Mn₂Ga₂Si, film, in (0001) orientation,, about 10 Å thick, orientation given in the ordered crystal's axes, with lead in place of the outermost gallium | SOGGA | vacuum work function 3.95 eV
rhombohedral CaPtAl₂ in #160 | PET-MAD-S 1.6 (machine-learned potential) | GH 39.65 GPa | Young's modulus E in the Hill approximation 99.80 GPa | elastic stiffness constant C11 159.5 GPa | elastic stiffness constant C12 61.82 GPa | elastic stiffness constant C13 29.27 GPa | elastic stiffness constant C33 93.51 GPa
epsilon-tricobalt nitride, F dopant on a N site, 1 out of 6 | WC (remark: doubtful: it includes the strain energy of another functional's geometry) | substitution energy E_sub 1.64 eV
Sc3InO in R-3m, P substituting for O, 1 in 7 | r²SCAN | DOS within ~0.4 eV of EF 0.681 states/eV per atom